DFT results

r2SCAN+rVV10 predicts that orthorhombic Sc5Ni4Ge6(001) (Immm) (NM calculation) has a surface energy of 1.89 J/m2.
r2SCANh predicts that LuBi12Sc11O48 (C2) has a computed band gap of 2.49 eV.
DFT-r2SCAN gives the (130) surface of Ba2GaN (Cmcm) (remark: perhaps lowered by a distortion) a surface energy of 0.21 J/m2.
DFT-HSE06 gives cubic IrAsTe (P213) a computed least direct gap of 2.00 eV and a computed band gap with spin-orbit coupling of 1.40 eV.
DFT-HSE06 gives monoclinic arsenic trioxide (P21) a computed band gap of 4.62 eV. Experiment gives As2O3 (monoclinic, P21/c) a band gap of 4.0 eV.
DFT-r2SCAN gives inverse perovskite Sm3SnN (remark: 4f moments left out) a magnetic moment of 0.00 μB/atom.
DFT-r2SCAN gives orthorhombic MoNiSi (Pnma) a density of 8.06 g/cm³, an energy above competing phases of 29 meV/atom, a cohesive energy of 5.45 eV/atom and a states at Fermi level of 0.54 per eV per atom.
DFT-r2SCAN predicts that monoclinic La5Ir2O12(10-1) (C2/m) (slab: large) has an adsorption energy of CH3 by r2SCAN of 0.35 eV.
DFT-HSE06 predicts that WMo3Se8 (P-6m2) has a computed least direct gap of 1.69 eV and a computed band gap with spin-orbit coupling of 1.27 eV.
r2SCAN+D4 gives triclinic HfGe16Si15S48 (P1) a volume of 23.7 Å³/atom.
DFT-HSE06 predicts that tetragonal ZnInGaSe4 (I-4) has a computed band gap of 2.17 eV.
r2SCAN+rVV10 predicts that tetragonal Hf2NbGe2(201) (P4/mbm) has a work function of 4.39 eV.